When monoclinic ZnAg₂SiSeS₃ (Cm, #8) is calculated with r²SCAN+rVV10, the shear modulus G is 20 GPa and the modulus of elasticity in tension is 54 GPa.
When cubic IrSnBa₂O₆ (Fm-3m, #225) is calculated with r2SCAN, the net magnetic moment μ is 0.10 Bohr magnetons per atom.
When wurtzite CdO (P6₃mc, #186) is calculated with r2SCAN, the mass density is 6.56 g/cm^3, the E_hull (compound itself excluded from the hull) is 78 meV per atom and the energy of cohesion is 3.13 eV per atom. In the lab, CdO (Fm-3m) shows a density of 8.15 g/cm³ (293 K, crystalline). In the lab, CdO (rocksalt, Fm-3m) shows a cohesive energy of 3.2 eV per atom.
We ran HSE06 on rhombohedral CdTiB₂O₆ (R-3, #148) and found that its E_f is -2.47 eV per atom.
When tetragonal ZnFe₈ (I4/mmm, #139) is calculated with r²SCAN, from the optical spectrum, the ωp,intra is 5.97 eV.
When Cu2HgSnTeS3 (Cm) is calculated with r²SCAN+rVV10, the calculated band gap is 0.00 eV.
When monoclinic Lu₂O₄ (C2/m, #12) is calculated with r2SCAN, the κL along the highest-κ direction at 300 K (r2SCAN, BTE) is 22.57 W/(m·K) and the increase in κL from natural abundance to isotopically pure at 300 K in r2SCAN is 0.04 %.
When hexagonal Sn₃Zr₅P (P6₃/mcm, #193) is calculated with r2SCAN, the shear modulus G is 77 GPa and the modulus of elasticity in tension is 189 GPa.